When PbI2 (trigonal, P-3m1) is measured, the formation enthalpy is -175.5 kJ/mol (298 K). At the r²SCAN+rVV10 level, orthorhombic PbI₂ (Pnnm) shows a formation enthalpy of -0.69 eV/atom.
At the HSE06, with the vacuum from r²SCAN level, the (10-14) surface of AgAuSc2O4 (R-3m) shows an ionisation energy (IE) of the most stable crystal face calculated with HSE06 of 5.16 eV and an EA (HSE06) of 2.50 eV.